We ran rev-vdW-DF2 on CCCHC(C)O on Rh(100) and found that its d(C_ads–Rh_surf), shortest is 1.91 Å, its d<sub>max</sub>(C-C) within the adsorbate is 1.54 Å, its length of the C–H bond in the adsorbed state is 1.09 Å and its length of the C–O bond in the adsorbed state is 1.21 Å.